L10 IrMn; r2SCAN; mass density: 15.14 g/cc; signed distance to the hull of all other phases (positive above): -132 meV/atom; E_coh: 5.65 eV atom⁻¹; electronic DOS g(E_F): 0.47 per eV per atom
Nd3In4Ge [I4/mcm]; r2SCAN; mass density: 7.47 g/cc; signed distance to the hull of all other phases (positive above): 6 meV/atom; electronic DOS g(E_F): 0.52 per eV per atom
tetragonal Al8Ag4Ca [I4/mmm]; r2SCAN; mass density: 5.00 g/cc; signed distance to the hull of all other phases (positive above): 28 meV/atom; E_coh: 3.38 eV atom⁻¹; electronic DOS g(E_F): 0.24 per eV per atom
Hf2NbC3 [P-3m1]; r2SCAN; mass density: 11.17 g/cc; signed distance to the hull of all other phases (positive above): 0 meV/atom; E_coh: 7.95 eV atom⁻¹; electronic DOS g(E_F): 0.25 per eV per atom
tetragonal Cd3MgS4 [I-42m]; r2SCAN+rVV10; mass density: 4.17 g/cc; signed distance to the hull of all other phases (positive above): 16 meV/atom; E_coh: 3.26 eV atom⁻¹
Lu2HgO4 [C2/m]; r2SCAN; mass density: 10.39 g/cc; signed distance to the hull of all other phases (positive above): 17 meV/atom; E_coh: 5.78 eV atom⁻¹
monoclinic KTaO8P2 [P2_1/c]; r2SCAN; mass density: 3.80 g/cc; signed distance to the hull of all other phases (positive above): 32 meV/atom; E_coh: 5.83 eV atom⁻¹
orthorhombic Hg2Tm5Te2 [Cmce]; r2SCAN+rVV10; mass density: 10.56 g/cc; signed distance to the hull of all other phases (positive above): -11 meV/atom; electronic DOS g(E_F): 0.42 per eV per atom
hexagonal NiGd2P2 [P6_3/mmc]; r2SCAN; mass density: 7.36 g/cc; signed distance to the hull of all other phases (positive above): 21 meV/atom; E_coh: 5.37 eV atom⁻¹; electronic DOS g(E_F): 0.29 per eV per atom
tetragonal Nb2LaGe2 [I4/mmm]; r2SCAN; mass density: 7.47 g/cc; signed distance to the hull of all other phases (positive above): 23 meV/atom; E_coh: 5.59 eV atom⁻¹; electronic DOS g(E_F): 0.32 per eV per atom
monoclinic W2La2O9 [P2_1/c]; r2SCAN; mass density: 7.58 g/cc; signed distance to the hull of all other phases (positive above): -28 meV/atom; E_coh: 6.83 eV atom⁻¹
CuTa2O6 [P42/mnm]; r2SCAN+U; mass density: 8.46 g/cc; signed distance to the hull of all other phases (positive above): 34 meV/atom
cerium(III) zirconate pyrochlore; r2SCAN; mass density: 6.15 g/cc; signed distance to the hull of all other phases (positive above): -40 meV/atom; E_coh: 7.33 eV atom⁻¹ [measured: density 6.18 g/cm³ (pyrochlore)]
monoclinic MnCuTeO6 [Pc]; r2SCAN+U; mass density: 6.10 g/cc; signed distance to the hull of all other phases (positive above): 11 meV/atom
rhombohedral GaFe8 [R-3]; r2SCAN; mass density: 8.00 g/cc; signed distance to the hull of all other phases (positive above): -3 meV/atom; E_coh: 4.52 eV atom⁻¹; electronic DOS g(E_F): 0.50 per eV per atom
cubic Mg3AgSe4 [Pm-3m]; r2SCAN+rVV10; mass density: 5.08 g/cc; signed distance to the hull of all other phases (positive above): 14 meV/atom; E_coh: 3.55 eV atom⁻¹; electronic DOS g(E_F): 0.16 per eV per atom